DFT results

LC-ωPBE-D3(BJ)/SMD//B3LYP-D4 with no outer waters and a literature proton hydration energy gives the reaction [Si(OH)₃(H₂O)₂]⁺ ⇌ [Si(OH)₄] + H₂O + H⁺ in aqueous solution (remark: the same calculation in ωB97M-V/SMD missed its lab check; the method's mean absolute error on like measurements is 4.1 log units) a −log₁₀ Ka (T = 25 °C) of -14.8.
r2SCAN+rVV10 predicts that SiH2Cl2 adsorbed on Ge(100)-(2×1), with one H on each dimer atom (coverage 0.78 per nm², intact) has a net QTAIM charge of the adsorbate of -0.03 e and an adsorption-induced vacuum level shift of -0.29 eV.
HSE06 (relaxed in HSE06) gives H interstitial in 5:1:3 (In:Ga:Zn) amorphous In-Ga-Zn oxide (remark: a learned potential made the glass; not checked against measurements; the RPA puts such levels lower in energy; some of its traps are shallow in r2SCAN, and may ionise in a larger cell) a site-to-site variation (standard deviation) of the +1/-1 defect level of 0.18 eV and a standard deviation of the (+1/-1) charge transition level over sites, after any downhill hop in each charge state of 0.21 eV.
r2SCAN gives low-density a-InGaZnO₄ (5.53 g/cm³) with interstitial F (fluoride site at q = -1, F–Zn bond lengths 1.96, 2.09 and 2.18 Å, EF at the CBM, referenced to ½F₂) (remark: a learned potential made the glass; not checked against measurements; one site in one model; includes a lasting rearrangement of the glass) a formation energy of the defect in the -1 charge state of -3.55 eV.
LDA gives polar orthorhombic (Pca21) ZrO2 with Gd on 6.25% of the cation sites and Ta on 6.25% of the cation sites (stress-free, one quasi-random Zr28Gd2Ta2O64 cell, uniform polarization reversal with the polar and spacer layers swapping roles) (remark: the same calculation in r2SCAN+rVV10 missed its lab check; real films switch at far lower fields) a theoretical intrinsic coercivity from the steepest slope of the polarization-reversal path, forward of 9.0 MV/cm and an intrinsic switching field from the maximum slope of the energy path, backward of 10.1 MV/cm.
rev-vdW-DF2 gives substitutional O at a site 2.1 Å below the Ru(0001) surface (off-site relaxation of O) (remark: this method missed its lab check on pure metals) an O_Ru defect formation energy with chemical potentials from gas-phase H₂O minus H₂ for O and the elemental solid for Ru of 3.62 eV and an E_seg (vs. equivalent site 4.2 Å deep, negative when this site is preferred) of -0.16 eV.
ωB97X-D3(BJ) predicts that gaseous GeH3⁺ (singlet, cation of: germyl radical) has a q_Hirshfeld(Ge) of 0.86 e and a Hirshfeld net atomic charge on each hydrogen of 0.05 e.
rev-vdW-DF2 predicts that Ir(MeCp)(cod) adsorbed on Ir(111) precovered with 1.2 (MeCp) per nm² (1.61 nm² cell, cod: 1,5-cyclooctadiene) (remark: this method missed its lab check on clean surfaces; it binds differently on the clean surface) has a shift in adsorption energy vs. the clean surface (positive if weaker) of 0.15 eV.
harmonic transition-state theory on RPBE//rev-vdW-DF2 gives the dissociation step *SiH(CH₃)₂ → *SiHCH₃ + *CH₃ on the (110) facet of Mo a base-10 logarithm of the forward reaction rate constant in s⁻¹ at 200 °C of 7.2, a base-10 logarithm of the forward reaction rate constant in s⁻¹ at 300 °C of 8.2, a base-10 logarithm of the forward reaction rate constant in s⁻¹ at 400 °C of 8.9 and a log10 of the reverse rate constant in s⁻¹ at 300 °C, per site at unit coverages of 2.3.
r2SCAN predicts that nitrogen at an interstitial site (Nᵢ) in silicon (N↑ − N↓ equivalent to 1 μB at q = 0 and 0 μB at q = -1, higher-lying local minimum at q = 0) has a mass-weighted atomic displacement between the relaxed 0 and -1 charge states of 1.77 amu^½ Å and a largest single-atom relaxation between charge states 0 and -1 of 0.33 Å.
r2SCAN+rVV10 predicts that a free-standing HfO₂ slab (parent phase: tetragonal P42/nmc, orientation: (112), cation layers: 8) (hkl in the 3.6 × 3.6 × 5.2 Å cell setting, 3 H₂O/36 Å² adsorbed on each face) (remark: not checked against measurements; it may have no barrier to the lower form; some molecules are loosely bound and turn easily; sensitive to the arrangement of H; only metastable; the k-mesh can miss a band edge) has an electron affinity E_vac − EC (bulk EC, avg. of both faces) of 1.11 eV.
HISS gives a Si dangling bond (backed by three Si, a centre of the Pb family) near the interface of SiO2 on Si(001) under 1.5% biaxial compression (0.9 Å into the Si from interface 1, Fermi level at the VBM of Si, against H2 molecules) (remark: one site in one model; not checked against measurements) a formation energy of the charge state +1 defect from the hydrogen-passivated site of 1.24 eV, a formation energy of the charge state 0 defect from the hydrogen-passivated site of 1.22 eV and a formation energy of the charge state -1 defect from the hydrogen-passivated site of 2.28 eV.
transition-state theory on r2SCAN-D4//PBE0-D3(BJ) gives the gas-phase reaction Ta(NtBu)(OiPr)3 → Ta(NtBu)(OH)(OiPr)2 + propene (remark: not checked against measurements) a decadic logarithm of k∞ in s⁻¹ at a temperature of 200 °C of -11.5, a decadic logarithm of k∞ in s⁻¹ at a temperature of 300 °C of -7.0 and a decadic logarithm of k∞ in s⁻¹ at a temperature of 400 °C of -3.8.
optB88-vdW//rev-vdW-DF2 gives an adlayer of NH₃ on the Al termination of Al₃Ti(110) (1.4 nm² of surface per periodic cell) (remark: not checked against measurements; at best metastable in rev-vdW-DF2) an integral adsorption energy per adsorbate at 5.7 nm⁻² (negative if bound) of -0.51 eV.
PBEsol + Boltzmann transport predicts that Zr₄Al₃ [P6/mmm] (remark: the same calculation in r2SCAN missed its lab check) has an a-axis phonon-limited resistivity at 295 K of 33.0 μΩ·cm, a ρph along the c axis at 295 K of 16.2 μΩ·cm and a directionally averaged electron-phonon resistivity at 295 K of 24.6 μΩ·cm.
HSE06 on r2SCAN geometries predicts that an In atom (bonded to 5 O; to 6 O without the defect; 2.57 Å from the defect) at an O vacancy (charge +2; the missing O was bonded to 3 In and 1 Zn; nearest metals Zn at 2.1 Å, In at 2.4 Å, In at 2.6 Å, In at 2.7 Å and Zn at 2.8 Å) in amorphous In-Zn mixed oxide with a molar In-to-Zn ratio of 1:1 (remark: such values missed their lab check, which had only other elements; a learned potential made the glass; the sign means little, as η is near 1) has a quadrupole coupling constant C_Q of ¹¹⁵In of -163 MHz.
r2SCAN+rVV10 gives the reaction Si-N + NH3 → Si-NH2 + H-N of one molecule with one Si-N bond in amorphous SiOCN with 11% H (modelled as Si40O40N18C10H14) (mean over 3 typical bonds) (remark: barely checked against measurements; the glass is a bond-switching model; probably about 0.2 eV too low, to judge by coupled cluster on molecules; at some sites the attacked bond doesn't fully break; at some sites a higher saddle may lie on the way) an energy of the transition state with respect to the separated reactants (free molecule and glass) of 2.77 eV.
r2SCAN+rVV10 gives the ligand transfer F* + AlCl(CH3)2 → Cl* + AlF(CH3)2, which hands Cl to a top Sc atom (originally bonded to 5 F) on ScF3(100) at its fivefold site (1.62 nm² cell) (remark: not checked against measurements) an adsorption energy of the unreacted molecule (negative = exothermic) of -2.35 eV and a reaction energy at infinite separation of both reactants and products of -0.18 eV.
harmonic transition-state theory on rev-vdW-DF2 gives dissociative splitting of O₂(ads) to 2 O(ads) over Si-terminated NbSi₂ (101̄2) (remark: this method missed its lab check on barriers; it probably has a faster way to split; no saddle, as the path falls straight to the products) a base-10 logarithm of the forward reaction rate constant in s⁻¹ at 200 °C of 13.0, a base-10 logarithm of the forward reaction rate constant in s⁻¹ at 300 °C of 13.1, a base-10 logarithm of the forward reaction rate constant in s⁻¹ at 400 °C of 13.1 and a log10 of the reaction probability per gas-surface collision at 300 °C of 0.0.
r2SCAN with HSE06 band edges gives Hf on Mg's site in MgAl2O4 spinel [Fd-3m] (remark: spin-orbit coupling matters here, and is left out; less sure for a partly filled d or f shell; the host's gap may be too narrow) an ε(1+/2+) − Ev of 5.91 eV, an Ec − ε(1+/2+) of 1.28 eV, an ε(0/1+) − Ev of 6.80 eV and an Ec − ε(0/1+) of 0.38 eV.
LDA + Landauer transport predicts that Co_Si substitution at the Σ11 (113)[11̄0] STGB in CaF2-type CoSi₂ (solute coverage of 1.07 nm⁻²) (remark: the same calculation in r2SCAN missed its lab check on pure metals' clean boundaries; what a magnetic solute adds depends strongly on the functional; the functionals differ on the solute's moment; may not be converged; its magnetic state is unsure) has a change in specific resistance relative to the clean grain boundary of -0.24 fΩ m², a resistance–area product (RA) of 1.62 fΩ m², an electron reflection coefficient R (mean) of 56.8 % and a Landauer conductance divided by cross-sectional area of 0.3515 ×10¹⁵ S/m².
ωB97X-D3(BJ) predicts that gaseous In(vinyl)⁺ (doublet, cation of: vinylindium) has a q_Hirshfeld(In) of 0.82 e, a Hirshfeld charge on the vinyl group of 0.18 e, a Hirshfeld spin population on the In atom of 0.45 and a sum of Hirshfeld atomic spin populations over the vinyl ligand of 0.56.
LC-ωPBE-D3(BJ)/SMD//B3LYP-D4 gives the cleavage of the Si–H bond in the silicon cluster model SiH(SiH₃)₂–H by H₃PO₄ in aqueous solution (microsolvated by 3 additional H2O, c(etchant) = 1 mol/L, direct path without an adduct) (remark: this method missed its lab check) an activation free energy at 25 °C (largest rise from the reactants or any earlier minimum) of 110.5 kJ/mol and a per-bond log10 TST rate (rate in s⁻¹) for 1 M etchant at T = 25 °C of -6.6.
HSE06 gives interstitial H at the interface between SiO₂ and Si₀.₅Ge₀.₅(001) strained to the Si lattice (0.4 Å inside a-SiO₂ from interface 1, Si coordination number 1 (q = +1) and 1 (q = -1)) (remark: one site in one model; includes a wider rearrangement of the stack; this method missed its lab check) a (+1/-1) charge transition level above the VBM of Si₀.₅Ge₀.₅ of 0.57 eV, a depth of the (+1/-1) level below the Si₀.₅Ge₀.₅ conduction band minimum of 0.16 eV, a trap energy ET − EV for the +1/-1 transition, with respect to the a-SiO₂ valence band of 4.59 eV and a separation between the amorphous SiO₂ conduction-band edge and the +1/-1 trap level, EC − Et of 2.88 eV.